hybrid DFT (HSE06) predicts that the (010) surface of YSc$_4$Hf [Amm2] (slab thickness = 9.8 Å) has a calculated bandgap energy of 0.0 eV.
vdW-DF-cx gives the (10$\bar{1}$1) surface of HfNi$_6$Ge$_6$ [P6/mmm] (slab thickness = 7.6 Å) a calculated bandgap energy of 0.0 eV.
N12 gives BaCu$_2$InSe$_3$S [Cm] an atomic volume of 24 Å³ per atom.
AM05 predicts that Zn$_2$SiF$_8$ [C2/m] has a calculated direct band gap of 5.140 eV.
HSE12 gives the (0001) surface of AlP$_3$ [R$\bar{3}$m] (slab thickness = 9.1 Å) an E$_{vac}$ − E$_{VBM}$ of 6.2 eV.
hybrid DFT (HSE06) predicts that the (100) surface of CdZn$_4$S$_2$Se$_3$ [Imm2] (slab thickness = 3.9 Å) has a mean nearest-neighbor separation of 2.332 Å, an extent of the slab's atomic coordinates along the surface normal of 2.881 Å and a min. internuclear distance of 2.250 Å.
DFT (r2SCAN) gives a neutral vanadium-on-Ti antisite defect (site 2 of 4) in ZrTi$_4$VN$_6$ [P1] (supercell size: 36 atoms, reference: pure elements) a formation enthalpy of 1.5 eV.
DFT (PBEsol) gives a substitutional Mn impurity at the Ti site (MnTi) in TiTa$_6$W [Pm$\bar{3}$] (1/4 substitution) a DOS within ~0.4 eV of E$_F$ of 1.034 states/eV per atom, a near-E$_F$ spin polarization of -0.98 %, a total spin moment m$_s$ of the cell of 2.741 μ_B and a maximum spin magnetic moment on a single atom of 2.169 μ_B.
vdW-DF3-opt1 predicts that the (10$\bar{1}$0) surface of CoSn$_8$ [P$\bar{6}$2m] (slab thickness = 20.8 Å) has a DOS within ~0.2 eV of E$_F$ of 0.551 states/eV per atom.
DFT (LDA) gives the (010) surface of magnesium cyanamide [Pnma] (slab thickness = 8.1 Å) an E$_{vac}$ − E$_{VBM}$ of 5.6 eV.
DFT (r2SCAN) predicts that Li$_2$Al$_2$SeS$_3$ [C2] has an atomic volume of 21 Å³ per atom.
rVV10 predicts that IrIBr$_2$ [C2] has a conduction-band effective mass of 0.84 m_e.
SevenNet-0 (machine-learned potential) predicts that the neutral Nb vacancy (VNb) in Nb$_6$NiAu [Pm$\bar{3}$] (supercell size: 32 atoms, reference: pure elements) has a formation enthalpy of 1.8 eV.
DFT (r2SCAN) gives the (001) surface of Co$_5$Pt$_2$ [C2/m] (slab thickness = 11.4 Å) a magnetic moment per atom of 1.5 μB per atom.
DFT (LDA) gives a substitutional Mn impurity at the In site (MnIn) in TlSe-type InGaTe$_2$ (1/8 substitution) (remark: doubtful: the moment doesn't fit the electron count, so bands are partly filled on this k-mesh) a calculated energy separation between the highest filled and lowest empty states of 0.000 eV.
hybrid DFT (HSE06) predicts that the (110) surface of Ta$_5$Rh$_4$Pt [P4/mmm] (slab thickness = 8.0 Å) (remark: doubtful: it includes the strain energy of another functional's geometry) has a surface formation energy of 2.9 J/m^2.